r2SCAN predicts that Sc5Ni2Sb (I4/mcm) (remark: the magnetic order is undecided) has a largest local moment of 0.09 Bohr magnetons, a saturation magnetisation μ_0M_s of 0.03 T and an absolute value of the spin polarization at E_F of 19 %.
r²SCAN+U gives perovskite TlCrO3 a crystallographic density D_x of 9.11 g/cm³ and a decomposition energy ΔE_d (compound minus competing phases) of 50 meV/atom.
HSE06 gives Ba3Ga3TaSi2O14 (P321) a calculated smallest valence-to-conduction band separation at the same k-point of 5.74 eV.
r2SCAN gives CaB2C2 (I4/mcm) an enthalpy of formation of -0.43 eV/atom.
r2SCAN gives corundum-type diindium trisulfide a net magnetic moment μ of 0.00 μB/atom.
r2SCAN gives Ba2YO4 (I4/mmm) a net magnetic moment μ of 0.14 μB/atom.
PBEsol+DMFT at 600 K with a fixed double counting, paramagnetic predicts that Ti2Ni3Si (P63/mmc) (double counting: fixed, bands: pbesol, kelvin: 600) has a calculated paramagnetic-phase band gap from dynamical mean-field theory of 0.0 eV, a DMFT mass enhancement of 1.32, a linear specific-heat coefficient γ (DMFT, per f.u.) of 23.8 mJ/(mol K²), a long-time local moment from DMFT of 0.31 Bohr magnetons and an instantaneous on-site magnetic moment m_inst (DMFT) of 1.65 Bohr magnetons.
r2SCAN gives RbGeH (P21/m) an enthalpy of formation of -0.22 eV/atom.
r2SCAN gives La2ZnGa3 (Fmmm) a shear modulus μ of 47.8 GPa and a Young's modulus (Y) of 117 GPa.
RPBE against the same mixture relaxed again gives NbRh6Be5 (Immm) (compare: mixture) a RPBE formation energy with respect to the mixture of competing phases of 0.0 meV/atom.
r2SCAN predicts that Mn3GaN (manganese gallium nitride) (Pm-3m) has a crystallographic density D_x of 6.52 g/cm³, a decomposition energy ΔE_d (compound minus competing phases) of -13 meV/atom, a crystal binding energy relative to isolated atoms of 3.87 eV/atom and a density of states at the Fermi level of 0.53 per eV per atom.
PBEsol gives Ti2ZnN MAX phase an enthalpy of formation of -1.14 eV/atom.
r²SCAN+U gives CaFeAs2O7 (P21/c) an enthalpy of formation of -1.95 eV/atom.
r²SCAN+rVV10 predicts that SrCaSn (Pnma) has a crystallographic density D_x of 3.95 g/cm³, a decomposition energy ΔE_d (compound minus competing phases) of -36 meV/atom and a crystal binding energy relative to isolated atoms of 3.35 eV/atom.
AFQMC on cohesion (against r²SCAN) gives MgZnSe2 (I-42d) a ΔE_coh (AFQMC − DFT) of 0.01 eV/atom.
the RPA on formation and cohesion (on r²SCAN's orbitals) predicts that stannite-type AZTS has a RPA cohesive energy of 3.10 eV/atom.